First-principles data

| Formula | Symmetry | Case | Theory | Remark | Result |
|---|---|---|---|---|---|
| polar orthorhombic (Pca21) ZrO2 with Ba on 3.12% of the cation sites and Ta on 6.25% of the cation sites | - | stress-free, one quasi-random Zr29Ta2BaO64 cell, lowest unconstrained path found for polarization reversal in 32 formula units | LDA | not checked against measurements | switching barrier 29.9 meV per formula unit |
| Au interstitial in a-NbN | - | relaxed from the largest voids, mean over sites | PBEsol on r2SCAN geometries | the same calculation in r2SCAN missed its lab check; a learned potential made the glass; the glass settled further at some sites; single hops understate the barrier to diffusion | barrier of the easiest single hop 2.27 eV; solution energy at the easiest hop's saddle (against bulk Au) 3.52 eV |
| TaSi2 | P6222 | free-standing 0.97 nm diameter [10-10] nanowire, 42 atoms per repeat, as Ta14Si28, 300 K, current along the wire | PBEsol + non-self-consistent spin-orbit coupling on rescaled r2SCAN geometries | not checked against measurements; partly reconstructed from the ideal cut | ballistic conductance (Fermi level shifted by -0.2 eV) 1.90 G₀; ballistic conductance (Fermi level shifted by -0.1 eV) 2.45 G₀; ballistic conductance (Fermi level shifted by +0.1 eV) 2.68 G₀; ballistic conductance (Fermi level shifted by +0.2 eV) 2.44 G₀ |
| a-Ga-Zn-O (cation ratio Ga:Zn = 1:1) | - | O atom (neighbours Ga at 1.92 Å (which has 4 O), Ga at 1.93 Å (4 O), Zn at 2.08 Å (4 O), Ga at 2.18 Å (5 O)), defect-free, quenched sample 3, 1 eV broadening, energy scale calibrated to ZnO's measured peak | LAK with a full core hole on r2SCAN geometries | not checked against measurements; a learned potential made the glass | peak cross-section of the O K-edge absorption (1st of 2 peaks) 1.91 Mb; peak cross-section of the O K-edge absorption (2nd of 2 peaks) 1.02 Mb |
| HfO2:Y (Pca2₁, 12.5% cation-site substitution, 3.12% of O sites vacant for charge balance) | - | clamped to the polar phase's (001) plane at +2% biaxial strain, in its own lowest orientation, one quasi-random Hf28Y4O62 cell | PBEsol | not checked against measurements | shortest edge of the pseudocubic cell 4.999 Å; middle edge of the pseudocubic cell 5.156 Å; longest edge of the pseudocubic cell 5.344 Å |
| first transition state in the aqueous cleavage of the B-O bond of B(OH)2-OSi(OH)3 (a cluster model of borosilicate glass) by OH⁻ | - | 4 further explicit waters, etchant at 1 mol/L, associative path; at this point: B-O forms and H transfer | ωB97M-V/SMD//B3LYP-D4 | - | B-O Wiberg bond order (bond to the leaving group) 0.90; intrinsic atomic orbital charge on the central B 0.91 e; intrinsic atomic orbital charge on the leaving O -0.90 e; B-O Wiberg bond order (forming bond) 0.32 |
| the reaction NH3* + I* → NH2* + HI* on Ni/Si-terminated NiSi(010) (axes b < a < c) | - | - | optB88-vdW//rev-vdW-DF2 | the same calculation in rev-vdW-DF2 missed its lab check | activation barrier from the separately adsorbed reactants 1.50 eV |
| Cu_In with added H near the a-HfO2/a-In2O3 interface | - | 3.2 Å into the amorphous In2O3 from interface 1 | HSE06 | one site in one model; its depth differs with its charge; this method missed its lab check | isotropic Cu-63 hyperfine coupling of the atom with the most spin (charge state 0) -333.4 MHz |
| alpha-quartz GeO2 | P3121 | Al on Ge's site next to N on O's site, charge +1, spin 1/2, about C1 symmetry, nucleus: Ge with 3 O at 1.72 to 1.77 Å and 1 N at 1.92 Å, 1.92 Å from the atom with the most spin | r2SCAN on HSE06 geometries | the isotropic part lacks core polarization | isotropic ⁷³Ge hyperfine coupling a 11.2 MHz; axial ⁷³Ge hyperfine coupling b (A∥ = a + 2b) 0.70 MHz |
| hexagonal MoP | P-6m2 | Mg in an interstitial position | RPBE on r2SCAN geometries | not checked against measurements | solution energy (against bulk Mg) 5.83 eV |
| hydroxylated MgO(111), with 13.1 bridging OH per nm² | - | reaction O-H* + O-Mg(OH)* → (O)2Mg* + H2O (condensation; following O-H* + MgCp2 → O-Mg(C5H5)* + CpH and then O-Mg(C5H5)* + H2O → O-Mg(OH)* + CpH; the grafted Mg is bonded to one O and two OH of the surface), 0.91 nm² cell | r2SCAN+rVV10 | not checked against measurements; other bonds change too; the saddle may be that of another motion | overall barrier (largest rise from any state to a later one, desorption included) 2.38 eV |
| reaction Ru(CH2CHCHCH2)(PhEt)* → Ru(PhEt)* + CH2CHCHCH2* on Ru(10-15) precovered with 5.9 NH per nm² | - | 1.69 nm² cell, PhEt: ethylbenzene | RPBE//rev-vdW-DF2 | the layer rearranges into a higher form than its reference, and a lower one may exist; the search may have missed a lower arrangement of the layer; the reactant is unbound in this method, so this means little | activation barrier from the adsorbed reactant 0.41 eV |
| amorphous SiO2 surface bearing 1.4 free OH groups per square nanometer | - | etch step (*O)2SiF2 + HF(g) → (*O)SiF3 + *OH (HF breaking the Si-O back bond; once the site has reacted with 1 HF), at the Si that starts bonded to F at 1.58, F at 1.58, O at 1.59 and O at 1.61 Å, whose 1.59 Å bond breaks, 1.45 nm² cell | transition-state theory on HSE06-D3(BJ)//r2SCAN+rVV10 with a ωB97M-V cluster correction | r2SCAN+rVV10 missed its lab check on barriers; one patch of a glass that a learned potential made; one site of one small amorphous model; the surface is metastable, as it has a lower form | log10 of the rate of crossing the barrier in s⁻¹ (from the gas at 1 Torr, per free site, 25 °C) -7.1; log10 of the rate of crossing the barrier in s⁻¹ (from the gas at 1 Torr, per free site, 250 °C) -3.1; log10 of the rate of crossing the barrier in s⁻¹ (from the gas at 1 Torr, per free site, 600 °C) -1.0; log10 of the rate constant of crossing the barrier in s⁻¹ (from the adsorbed state, 25 °C) -4.3; log10 of the rate constant of crossing the barrier in s⁻¹ (from the adsorbed state, 250 °C) 2.8; log10 of the rate constant of crossing the barrier in s⁻¹ (from the adsorbed state, 600 °C) 6.5 |
| fluorinated (-111) surface of monoclinic HfO2 with 18.3 F atoms per nm² | - | ligand transfer F* + SiCl(CH3)3 → Cl* + SiF(CH3)3, which hands Cl to a top Hf atom (originally bonded to 5 F and 3 O), 1.31 nm² cell | RPBE//r2SCAN+rVV10 | not checked against measurements; the starting site has a lower form; the surface is metastable, as it has a lower form | adsorption energy before reaction (negative if bound) 0.35 eV; reaction energy (from the separated reactants to the separated products, in the surface's lowest form found) 0.22 eV |
| AlN | - | Au-for-Al substitution, charge 0, spin 1, about C1 symmetry | DD-PBE0 on HSE06 geometries | - | net spin on all the Al atoms 0.06 electrons; net spin on all the Au atoms 0.63 electrons; net spin on all the N atoms 1.31 electrons |
| a shorted capacitor of polar (Pca21) ZrO2 (001) between W(110) electrodes | - | 8 cation planes thick, bcc W strained to fit the film, abrupt single-domain model, polarization counted from cubic fluorite, with 1/2 O removed and 1/2 F added for each outermost cation at its top interface, polarized toward the top interface | LDA on r2SCAN+rVV10 geometries | not checked against measurements; includes any change in the interface's reconstruction | energy change from the stoichiometric interface (relative to O2 and F2 at 0 K, uncorrected) 0.39 eV per O replaced |
| Si vacancy near the interface of SiO2 on the polar faces of 4H-SiC (model 3) | - | 5.8 Å into the 4H-SiC from interface 1, the Si face, (0001), of 4H-SiC against SiO2, at a site bonded to 4 C | HSE06 | one site in one model; shallow levels aren't counted; the defect moves or rebonds away from this site; includes a wider rearrangement of the stack | stable charge with the Fermi level at the VBM of 4H-SiC 2 e; stable charge with the Fermi level at the CBM of 4H-SiC -3 e |
| a single Ta adatom on monolayer WS2 | - | - | rev-vdW-DF2 | the same calculation in r2SCAN+rVV10 missed its lab check on metal adatoms; a closer site of lower spin may have been missed; the adatom is metastable, as it's lower once it enters or rearranges the surface | adsorption energy from the free atom (negative if bound) -2.244 eV |
| Σ7 (0001) twist grain boundary in hcp Ti | - | - | r²SCAN | - | shortest Ti-Ti distance 2.61 Å |
| amorphous In-Ga-Zn oxide (In:Ga:Zn = 1:3:2) | - | O atom (bonded to 2 Ga and 1 Zn; 3.00 Å from the defect) at an O vacancy with one H 2.6 Å away (charge -1; as H on metal; the missing O was bonded to 1 Ga and 3 Zn; the metals nearest to the vacant site are Ga at 1.5 Å, Zn at 1.7 Å, Zn at 1.8 Å, Zn at 3.0 Å and Ga at 3.3 Å) | LAK on r2SCAN geometries | such values missed their lab check; a learned potential made the glass; metals trap two of the electrons, and in HSE06 such forms are almost never as stable as charge +1 | quadrupole coupling C_Q of ¹⁷O 2.72 MHz |
| pristine Cu(111) | - | N atom (bonded to 2 C and Hf, and to Cu of the surface; one of 2 alike) of intact adsorbed Hf(NEtMe)4, coverage 0.67 per nm² | r2SCAN ΔSCF on r2SCAN+rVV10 geometries | its lab check passed, but had no case like this | core-level N 1s binding energy (from the Fermi level, calibrated to one measured line) 398.12 eV |
| 2H-WSe2 | - | Cl-for-Se substitution, 2H polytype, at the measured lattice, charge +1, C3v symmetry, local vibrational mode: the only one | HSE06 | may lie within the host's longitudinal optical band | harmonic wavenumber 327 cm-1 |
| Hf impurity at the bcc-Mo Σ11(332)[1-10] STGB | - | one solute atom per 0.93 nm² | r²SCAN | not checked against measurements | free-surface segregation energy from a substitutional site in bulk Mo (negative if bound) (solute left where the cleavage finds it) -0.43 eV |
| surface reaction SiH3Cl_ad → SiH2Cl_ad + H_ad on Si-terminated MoSi2(112) (tetragonal phase) in the presence of 16.9 coadsorbed F per nm² | - | 1.24 nm² cell | harmonic transition-state theory on RPBE//rev-vdW-DF2 | the layer has a lower arrangement that the search missed; the surface itself rearranges; the layer rearranges into a higher form than its reference, and a lower one may exist; may include a further rebuilding of the surface | log10 of the reaction probability per collision from the gas (300 °C, if the layer doesn't block it) -27.3 |